YbCo2Ge2 (space group I4/mmm)
functional: r2SCAN meta-GGA
shear modulus: 75.0 GPa
Young's modulus: 180 GPa
Poisson ratio: 0.20
density: 9.32 g/cm³
hydrostatic bulk modulus: 99.8 GPa
universal anisotropy index: 0.09